| crystal | case | functional | remark | result |
|---|---|---|---|---|
| the reaction Si3H8* → SiH3SiH2* + SiH3* on Ni/Si-terminated NiSi(111) precovered with 1.9 Me-amd per nm² | 1.54 nm² cell, Me-amd: N,N'-dimethylacetamidinate | optB88-vdW//rev-vdW-DF2 | the same calculation in rev-vdW-DF2 missed its lab check on clean surfaces' barriers; the layer rearranges into a higher form than its reference, and a lower one may exist; the search may have missed a lower arrangement of the layer; the barrier may be far too high, as the top wasn't joined to the reactant; no saddle, as the path falls straight to the products | E_max(proposed path) − E(separately adsorbed products) 1.78 eV; Ea,app along the proposed path (gas-phase reactant as reference) -0.11 eV |
| dissociation of adsorbed O3 to adsorbed O2 and O on Ir(111) with 1.9 preadsorbed acetylacetonate ligands per nm² | 1.61 nm² cell, acac: acetylacetonate | RPBE//rev-vdW-DF2 | an adsorbed state may be short-lived; no saddle was found on the path | E_max(proposed path) − E(separately adsorbed products) 2.15 eV |